We ran HSE06 ΔSCF on r2SCAN+rVV10 geometries on a surface O atom (bonded to 2 Hf, and to Ru of the adsorbate; level with the adsorbate-free surface's top heavy atom) beside intact adsorbed Ru(EtCp)2 on pristine (001) facet of m-HfO2 (surface concentration Γ = 0.95 nm⁻²) (remark: its lab check passed, but had no case like this; the surface is metastable, as it has a lower form; partly dissociated, with a bond stretched by over 18%; a bond of the surface opens) and found that its core-level O 1s binding energy (from the vacuum level of the adsorbate-free surface, calibrated to one measured line) is 535.64 eV and its core-level O 1s binding-energy shift (relative to the substrate's own line) is -0.40 eV.